crystal & space group & method & shear modulus of elasticity [GPa] & tensile modulus [GPa] \\
\hline
GaAuZn$_{2}$Se$_{4}$ & I$\bar{4}$2m & r²SCAN & 22 & 60 \\